Simulation summary

α-Al2O3 [R-3c], Mg on Al's site next to interstitial H, charge -1, spin 1/2, about C3 symmetry, nucleus: Al with 6 O at 1.86 to 1.98 Å, 3.66 Å from the atom with the most spin, mean of 3 alike by PBEsol on HSE06 geometries (remark: this charge is never the stable one) => e²qQ/h of ²⁷Al 1.97 MHz, net unpaired spin inside the atomic Voronoi polyhedron 0.003 electrons
wurtzite AlN [P63mc], vacancy of Al next to a vacancy of N, charge -1, spin 1/2, about Cs symmetry, nucleus: Al with 4 N at 1.85 to 1.91 Å, 3.03 Å from the atom with the most spin, mean of 2 alike by DD-PBE0 on HSE06 geometries => e²qQ/h of ²⁷Al -3.40 MHz, net unpaired spin inside the atomic Voronoi polyhedron 0.005 electrons